Formula, Method, Remark, Result
a vacancy of Se beside a vacancy of Se across the layer in free-standing monolayer 2H-WSe2, hybrid DFT (HSE06), not checked against measurements, "E_f(q = 0), referenced to bulk Se 5.35 eV; energy of formation when neutral, tungsten-rich environment 3.41 eV; energy of formation when neutral, selenium-rich environment 5.35 eV"
Co_S in free-standing monolayer 2H-WS2, hybrid DFT (HSE06), "a hybrid suits the metal reservoir poorly; a lower bound, as the guest's own compounds aren't counted; not checked against measurements", "neutral defect formation energy under W-rich conditions, with μ_Co referenced to hcp Co 2.28 eV; neutral defect formation energy under S-rich conditions, with μ_Co referenced to hcp Co 3.65 eV"
O on S's site beside a vacancy of S across the layer in free-standing monolayer 2H-MoS2, hybrid DFT (HSE06), "a lower bound, as the guest's own compounds aren't counted; not checked against measurements", neutral dopant formation energy in Mo-rich conditions with O2(g) as the O reference -1.10 eV; neutral dopant formation energy in S-rich conditions with O2(g) as the O reference 1.82 eV